Simulation summary

With rev-vdW-DF2, we obtain for the reaction CH2C(O)CHC(O)O* → CH2C(O)CHCO* + O* on Pt(111) a C–O distance in the transition state, breaking bond of 1.81 Å, an absolute value of the transition-state imaginary frequency, frozen slab of 361 cm-1, a net atomic Bader charges summed over the adsorbate in the transition state of -0.79 e and a ZPE correction to the forward barrier of -0.09 eV. With rev-vdW-DF2, we obtain for COOH* → CO* + OH* on Ir(100) a C–O distance in the transition state, breaking bond of 1.69 Å, an absolute value of the transition-state imaginary frequency, frozen slab of 263 cm-1, a net atomic Bader charges summed over the adsorbate in the transition state of -0.34 e and a ZPE correction to the forward barrier of -0.08 eV. With rev-vdW-DF2, we obtain for CC(O)CHC(C)O* → CCCHC(C)O* + O* on Al/Cu-terminated η2-CuAl(001) (axes b < c < a) (remark: the surface itself rearranges) a C–O distance in the transition state, breaking bond of 1.90 Å, an absolute value of the transition-state imaginary frequency, frozen slab of 373 cm-1, a net atomic Bader charges summed over the adsorbate in the transition state of -4.80 e and a ZPE correction to the forward barrier of -0.06 eV.